Calculations on a (110)-oriented YAgCuIn surface [#216] (7.1 Å film) with WC yield a calculated band gap of 0.00 eV. Calculations on Y3AgCu2 [#123] with DFT (PBEsol) yield a density of states within about 0.2 eV of the Fermi level of 0.576 states/eV per atom, a shear modulus (Hill average) of 34.53 GPa, a Young's modulus (Hill average) of 90.01 GPa, an elastic constant C11 of 114.8 GPa, an elastic constant C12 of 56.85 GPa and an elastic constant C13 of 56.46 GPa. Calculations on a vanadium atom occupying a Ge lattice site in CaIrO3-type MgGeO3 (1 in 6) with DFT (r2SCAN) yield a lattice constant a of 2.818 Å, a lattice constant b of 9.330 Å, a lattice constant c of 6.954 Å, a mean distance from the doped site to its 6 nearest neighbours of 1.933 Å and a change in volume per atom of 0.490 %. With optB88-vdW, we obtain for Mg2AgGaSe4 [#121] a calculated band gap of 1.39 eV. Calculations on a Mn atom occupying a Cd lattice site in CdCN2 [#166] (6.25% Mn) with TM yield a net spin moment of the cell of 5.001 μB and a largest spin moment on one atom of 4.447 μB. Calculations on a (010)-oriented NiCu4Al2 surface [#8] (7.1 Å film) with DFT (r2SCAN) yield a surface energy of 1.79 J/m2. With DFT (r2SCAN), we obtain for a (110)-oriented Sc4Zr5 surface [#139] (20.2 Å film) a work function of 3.09 eV. Calculations on Sc4AsSb2Bi [#10] with DFT (r2SCAN) yield a lattice constant a of 7.118 Å, a lattice constant b of 4.098 Å and a lattice constant c of 7.145 Å. Calculations on TaRh2Zn [#139] with WC (remark: doubtful: it includes the strain energy of another functional's geometry) yield an energy of formation of -0.63 eV/atom. With DFT (r2SCAN), we obtain for a (11-20)-oriented PdAu3In3Sn3 surface [#156] (6.7 Å film) a calculated band gap of 0.00 eV. Calculations on an isolated sheet of CoTeI with DFT (PBEsol) yield an ionization energy of 4.84 eV. With PET-OMat-S (machine-learned potential), we obtain for the (001) surface of Mn5Fe2 [C2/c] (9.4 Å film) a surface energy of 2.98 J/m2.